[PBE0-D3(BJ)//ωB97X-D3(BJ)] electron-induced dipolar dissociation of gaseous IrOF3 into F⁻ and IrOF2⁺ (remark: not checked against measurements): thermochemical threshold energy at 0 K = 10.10 eV
[CCSD(T)//ωB97X-D3(BJ)] the gas-phase dissociative ionization e⁻ + SbH2Ph → SbH2 + Ph⁺ + 2 e⁻ (remark: not checked against measurements): thermochemical threshold energy at 0 K = 11.06 eV
[r2SCAN-D4//ωB97X-D3(BJ)] gas-phase CO⁺ formation via e⁻ + RuBr(CO)4 → RuBr(CO)3 + CO⁺ + 2e⁻ (remark: not checked against measurements): thermochemical threshold energy at 0 K = 15.16 eV
[B2GP-PLYP-D3(BJ)//ωB97X-D3(BJ)] electron-induced dipolar dissociation of gaseous SnHF into H⁻ and SnF⁺ (remark: not checked against measurements): thermochemical threshold energy at 0 K = 9.16 eV
[ωB97M-V//ωB97X-D3(BJ)] gas-phase dissociative electron attachment e⁻ + AlMe2(NHtBu) → AlMe2⁻ + NHtBu (remark: not checked against measurements): thermochemical threshold energy at 0 K = 3.54 eV
[B2GP-PLYP-D3(BJ)//ωB97X-D3(BJ)] the gas-phase dissociative electron attachment e⁻ + YCl2Br → YCl2⁻ + Br (remark: not checked against measurements): thermochemical threshold energy at 0 K = 3.09 eV
[CCSD(T)//ωB97X-D3(BJ)] gas-phase dissociative electron attachment e⁻ + Ni(CO)(CNMe) → Ni(CO) + CNMe⁻ (as loosely held pieces), CNMe: methyl isocyanide (remark: not checked against measurements; some of this molecule's thresholds have a large triples correction): thermochemical threshold energy at 0 K = 2.31 eV
[ωB97M-V//ωB97X-D3(BJ)] gas-phase dissociative ionization e⁻ + MoCp(allyl)(CO)2 → MoCp(allyl)(CO)⁺ + CO + 2 e⁻ (remark: not checked against measurements; far from the other functionals): thermochemical threshold energy at 0 K = 8.11 eV
[ωB97M-V//ωB97X-D3(BJ)] gas-phase dissociative ionization e⁻ + GeMe3(O2CH) → GeMe2(O2CH) + CH3⁺ + 2 e⁻ (remark: not checked against measurements): thermochemical threshold energy at 0 K = 13.22 eV
[PBE0-D3(BJ)//ωB97X-D3(BJ)] gas-phase electron-impact dissociative ionization e + Co(OH)2 → Co(OH)⁺ + OH + 2e (remark: not checked against measurements): thermochemical threshold energy at 0 K = 12.17 eV
[r2SCAN-D4//ωB97X-D3(BJ)] the gas-phase dissociative ionization e⁻ + InMe2(NH3) → InMe2 + NH3⁺ + 2 e⁻ (remark: not checked against measurements): thermochemical threshold energy at 0 K = 10.46 eV
[r2SCAN-D4//ωB97X-D3(BJ)] gas-phase ion-pair formation e⁻ + Te(iPr)F → Te(iPr)⁺ + F⁻ + e⁻ (remark: not checked against measurements): thermochemical threshold energy at 0 K = 8.31 eV
[CCSD(T)//ωB97X-D3(BJ)] the gas-phase ion-pair formation e⁻ + NbO(OH)3 → NbO(OH)2⁺ + OH⁻ + e⁻ (remark: not checked against measurements): thermochemical threshold energy at 0 K = 11.00 eV
[B2GP-PLYP-D3(BJ)//ωB97X-D3(BJ)] the gas-phase dissociative ionization e⁻ + In(AsH3) → In + AsH3⁺ + 2 e⁻ (remark: not checked against measurements): thermochemical threshold energy at 0 K = 9.76 eV
[ωB97M-V//ωB97X-D3(BJ)] gas-phase ion-pair formation e⁻ + ZnMe2(SMe2) → ZnMe(SMe2)⁺ + CH3⁻ + e⁻ (remark: not checked against measurements): thermochemical threshold energy at 0 K = 8.10 eV
[PBE0-D3(BJ)//ωB97X-D3(BJ)] electron-induced dipolar dissociation of gaseous TaF2Cl3 into Cl⁻ and TaF2Cl2⁺ (remark: not checked against measurements): thermochemical threshold energy at 0 K = 7.82 eV
[PBE0-D3(BJ)//ωB97X-D3(BJ)] gas-phase dissociative ionization e⁻ + GaMe2(tBu) → GaMe(tBu)⁺ + CH3 + 2 e⁻ (remark: not checked against measurements): thermochemical threshold energy at 0 K = 8.79 eV
[B2GP-PLYP-D3(BJ)//ωB97X-D3(BJ)] dissociative ionization of gaseous AlF3(C2H4) into AlF2(C2H4) + F⁺ + 2 e⁻ by electron impact (remark: not checked against measurements): thermochemical threshold energy at 0 K = 23.61 eV
[B2GP-PLYP-D3(BJ)//ωB97X-D3(BJ)] gas-phase dissociative electron attachment e⁻ + Ru(OMe)2 → Ru(OMe) + OCH3⁻ (remark: not checked against measurements): thermochemical threshold energy at 0 K = 2.01 eV
[PBE0-D3(BJ)//ωB97X-D3(BJ)] gas-phase dissociative ionization e⁻ + ZrCp2Me2 → ZrCp2Me⁺ + CH3 + 2 e⁻ (remark: not checked against measurements): thermochemical threshold energy at 0 K = 8.21 eV
[B2GP-PLYP-D3(BJ)//ωB97X-D3(BJ)] dissociative ionization of gaseous IrFCl3 into IrFCl2 + Cl⁺ + 2 e⁻ by electron impact (remark: not checked against measurements): thermochemical threshold energy at 0 K = 15.31 eV
[CCSD(T)//ωB97X-D3(BJ)] the gas-phase dissociative ionization e⁻ + HfHCl2 → HfHCl⁺ + Cl + 2 e⁻ (remark: not checked against measurements): thermochemical threshold energy at 0 K = 12.58 eV
[PBE0-D3(BJ)//ωB97X-D3(BJ)] gas-phase dissociative electron attachment e⁻ + Si(OEt) → Si⁻ + OEt (remark: not checked against measurements; a structure keeps a stray imaginary mode): thermochemical threshold energy at 0 K = 2.92 eV
[B2GP-PLYP-D3(BJ)//ωB97X-D3(BJ)] electron-induced dipolar dissociation of gaseous MoHCl into Cl⁻ and MoH⁺ (remark: not checked against measurements): thermochemical threshold energy at 0 K = 7.97 eV
[PBE0-D3(BJ)//ωB97X-D3(BJ)] the gas-phase dissociative ionization e⁻ + ZrCl2(OMe)2 → ZrCl(OMe)2 + Cl⁺ + 2 e⁻ (remark: not checked against measurements): thermochemical threshold energy at 0 K = 18.02 eV
[CCSD(T)//ωB97X-D3(BJ)] gas-phase dissociative electron attachment e⁻ + TiCpH3 → TiH3⁻ + Cp (remark: not checked against measurements; some of this molecule's thresholds have a large triples correction): thermochemical threshold energy at 0 K = 3.16 eV
[r2SCAN-D4//ωB97X-D3(BJ)] process e⁻ + HC3N → NCC + CH⁻ (dissociative attachment, gas phase), parent molecule: cyanoacetylene (remark: not checked against measurements): thermochemical threshold energy at 0 K = 7.75 eV
[B2GP-PLYP-D3(BJ)//ωB97X-D3(BJ)] the gas-phase dissociative ionization e⁻ + ZnFBr → ZnBr + F⁺ + 2 e⁻ (remark: not checked against measurements): thermochemical threshold energy at 0 K = 22.45 eV
[PBE0-D3(BJ)//ωB97X-D3(BJ)] electron-induced dipolar dissociation of gaseous BFCl2 into F⁻ and BCl2⁺ (remark: not checked against measurements): thermochemical threshold energy at 0 K = 11.13 eV
[B2GP-PLYP-D3(BJ)//ωB97X-D3(BJ)] gas-phase ion-pair formation e⁻ + NbO(OMe)2 → NbO(OMe)⁺ + OCH3⁻ + e⁻ (remark: not checked against measurements): thermochemical threshold energy at 0 K = 10.31 eV
[PBE0-D3(BJ)//ωB97X-D3(BJ)] the gas-phase dissociative electron attachment e⁻ + SiHFBr → SiFBr + H⁻ (remark: not checked against measurements): thermochemical threshold energy at 0 K = 1.38 eV
[ωB97M-V//ωB97X-D3(BJ)] gas-phase dissociative ionization e⁻ + SiMe2(OH)2 → SiMe(OH)2 + CH3⁺ + 2 e⁻ (remark: not checked against measurements): thermochemical threshold energy at 0 K = 13.86 eV